## orthorhombic GeO₂Zr₂ (space group No. 51)
DFT-r2SCAN results
ΔHf: -2.54 eV/atom

## orthorhombic CeCsSe₄Si (space group No. 19)
r²SCAN+rVV10 results
remark: the magnetic order is undecided
net magnetic moment μ: 0.14 Bohr magnetons per atom

## hexagonal Al₂FeSi (space group No. 194), spin-paired calculation
DFT-r2SCAN results
ΔHf: -0.24 eV/atom

## tetragonal Co₂Na₆O₅ (space group No. 136)
r²SCAN+U results
ΔHf: -1.37 eV/atom

## Co4Rh7Zn2Ga6Ge (space group P4/mmm)
DFT-r2SCAN results
shear modulus: 79 GPa
Young's modulus E: 207 GPa

## hexagonal AsC₄Ta₂TiV₂ (0001) (space group No. 194)
DFT-PBEsol results
surface energy γ: 1.71 J m⁻²

## monoclinic O₅TaY₂ (space group No. 12)
DFT-r2SCAN results
ΔHf: -3.53 eV/atom

## orthorhombic MnSi₂W₄ (space group No. 71)
DFT-r2SCAN results
net magnetic moment μ: 0.00 Bohr magnetons per atom

## monoclinic zinc thioaluminate (ZnAl₂S₄) (space group No. 9)
DFT-r2SCAN results
ρ: 2.30 g/cm3
cohesive energy (E_coh): 3.98 eV/atom
experimental value: ZnAl2S4 (wurtzite, P63mc): density 2.65 g/cm³ (direct experimental density, not x-ray)

## monoclinic MoO₇Y₂ (space group No. 4)
r²SCAN+rVV10 results
average volume per atom: 11.9 A^3/atom

## MoAl4C3 (space group P3m1)
DFT-r2SCAN results
ρ: 4.12 g/cm3
ΔE vs. competing phases: 80 meV/atom
cohesive energy (E_coh): 5.51 eV/atom
density of states at the Fermi energy: 0.10 per eV per atom

## trigonal BaMgO₂ (space group No. 152)
derived from diffusion Monte Carlo on cohesion (with LDA's fixed nodes) and from the RPA on formation and cohesion (on r²SCAN's orbitals) results
RPA underestimation of the cohesive energy: 0.12 eV/atom

## Ag4NiTe4 (space group P-3m1)
r²SCAN+rVV10 results
remark: the magnetic order is undecided
max. atomic moment: 0.79 μ_B
magnetization: 0.04 T
modulus of the electron spin polarization P(EF): 45 %
min(E_non-FM) − EFM: 1 meV per magnetic atom

## Ta5MoC4 (space group P4mm)
DFT-r2SCAN results
net magnetic moment μ: 0.00 Bohr magnetons per atom

## tetragonal BaCu₂S₂ (space group No. 141)
r²SCANh results
calculated direct band gap: 2.52 eV
ρ: 4.36 g/cm3
ΔE vs. competing phases: 38 meV/atom
experimental value: BaCu2S2 (α, Pnma): band gap 2.3 eV

## monoclinic AuCa₄Sb₃ (space group No. 14)
DFT-r2SCAN results
net magnetic moment μ: 0.00 Bohr magnetons per atom